Simulation summary

According to PBEsol, tetragonal zircon BiVO₄ [I4₁/amd, tetragonal] (at a pressure of 12 GPa) has a change in volume of -7.774 %.
According to PBE, Pb₃HgMgTe₅ [R3m, rhombohedral] (at a pressure of 6 GPa) has a change in volume of -10.69 %.
According to PBEsol, ZrTiS₄ [P-4m2, tetragonal] (at a pressure of 2 GPa) has a change in volume of -1.873 %.
According to rVV10, Ta₂Si₄C₅ [R-3m, rhombohedral] (at a pressure of 4.5 GPa) has a change in volume of -2.533 %.
According to PBEsol, LuTaO₄ [P-4m2, tetragonal] (at a pressure of 1.5 GPa) has a change in volume of -0.740 %.
According to LDA, HgZnS₂ [P3m1, trigonal] (at a pressure of 4 GPa) has a change in volume of -4.874 %.
According to r2SCAN, Sr₂ZrNbO₆ [P4/mmm, tetragonal] (at a pressure of 4 GPa) has a change in volume of -2.150 %.
According to rev-vdW-DF2, PbReS₂Se₂ [P3m1, trigonal] (at a pressure of 6 GPa) has a change in volume of -11.96 %.
According to PBE, Mo₂RhNiAl₄ [R-3m, rhombohedral] (at a pressure of 12 GPa) has a change in volume of -6.158 %.
At the PBEsol level, α-cristobalite SiO₂ (at a pressure of 10 GPa) shows a change in volume of -26.62 %.
According to LDA, CdHgTe₂ [P3m1, trigonal] (at a pressure of 2 GPa) has a change in volume of -3.854 %.
According to PBE, Ce₃HfO₈ [P4/mmm, tetragonal] (at a pressure of 1.5 GPa) has a change in volume of -0.768 %.
At the PBEsol level, ZnTe [P63mc] (at 6 GPa) shows a change in volume of -9.090 %.
At the r2SCAN level, Pb₃Sn₂ZnS₆ [P4mm, tetragonal] (at a pressure of 0.5 GPa) shows a change in volume of -1.139 %.
At the PBEsol level, Sc₅In₂N₇ [I4/mmm, tetragonal] (at a pressure of 6 GPa) shows a change in volume of -2.760 %.
At the PBE level, VN [P4/nmm, tetragonal] (at a pressure of 4 GPa) shows a change in volume of -1.323 %.
According to PBE, hexagonal Ni2In [P63/mmc] (at 6 GPa) has a change in volume of -4.003 %.
At the PBEsol level, PbSnO₂Se [I4mm, tetragonal] (at a pressure of 3 GPa) shows a change in volume of -4.423 %.
According to PBE, RuFe₂Ni [P4/mmm, tetragonal] (at a pressure of 20 GPa) has a change in volume of -9.898 %.
According to PBEsol, YAgOSe [R3m, rhombohedral] (at a pressure of 16 GPa) has a change in volume of -13.77 %.
At the PBE+D3(BJ) level, tetragonal BiOCl [P4/nmm] (at 4 GPa) shows a change in volume of -5.567 %.
At the PBEsol level, RuCoNi₂Si₈ [R3m, rhombohedral] (at a pressure of 8 GPa) shows a change in volume of -4.058 %.
At the PBE+D3(BJ) level, 2H-TaS2 [P63/mmc] (at 3 GPa) shows a change in volume of -5.115 %.
According to LDA, Au3Sn [P-6m2] (at 2.5 GPa) has a change in volume of -1.815 %.